Calculations on the etch step (*O)3Ge(OH) + HCl(g) → (*O)3GeCl + H2O(g) (HCl replacing OH; Ge in place of the reacting Si atom) on (101) surface of α-cristobalite SiO2 with a single-silanol density of 4.9 nm⁻² (computational cell spanning 1.63 nm² in the surface plane) with HSE06-D3(BJ)//r2SCAN+rVV10 with a ωB97M-V cluster correction (remark: r2SCAN+rVV10 missed its lab check on barriers) yield a ΔE‡ relative to the adsorbed reactants of 0.57 eV, an energy of the transition state with respect to the infinitely separated reactants of 0.23 eV and a backward barrier from the surface-bound products of 0.73 eV.
Calculations on the etch step (*N)3Si(NH2) + HF(g) + H2O(g) → (*N)2SiF(NH2) + *NH + H2O(g) (HF breaking the Si-N back bond, with H2O as the proton's relay) on a-Si3N4 with 4.3 NH2/nm² and 4.3 NH/nm² (Si site with initial Si-N bond lengths of 1.73, 1.73, 1.79 and 1.79 Å, cleavage of the 1.79 Å bond, 1.16 nm² surface cell) with r2SCAN+rVV10 (remark: this method missed its lab check on barriers; a higher saddle may lie on the way; a lower path may exist; its edge-sharing tetrahedra may be unusually reactive; one patch of a glass that a learned potential made; one site of one small amorphous model; the surface is metastable, as it has a lower form) yield a ΔE‡ relative to the adsorbed reactants of 1.20 eV, an energy of the transition state with respect to the infinitely separated reactants of -0.54 eV and a backward barrier from the surface-bound products of 0.66 eV.
Calculations on the reaction SiH4(g) + Cl* → H* + SiH3Cl(g) (exchange with a surface group; the two bonds swap partners) at a surface Si atom on Cl-covered Si(001)-2×1, strained by −1.5% in its plane (2.29 nm² cell) with RPBE//r2SCAN+rVV10 (remark: not checked against measurements) yield a forward reaction barrier from the adsorbed state of 2.13 eV, an ETS − E(separated reactants) of 2.19 eV and a backward barrier from the adsorbed products of 1.25 eV.
Calculations on the reaction Si2H5* + H* → SiH2* + SiH4(g) (elimination from an adsorbed fragment; the group's SiH3 leaves with the other site's H, and its Si atom bonds to that site) at two bonded surface atoms (Ge-Si2H5 and Ge-H) on otherwise H-passivated Si(110) surface (calculated in a cell of 1.25 square nanometers) with r2SCAN+rVV10 (remark: not checked against measurements; a lower path may exist) yield an activation energy of 2.67 eV and a backward activation energy from the adsorbed product complex of 1.28 eV.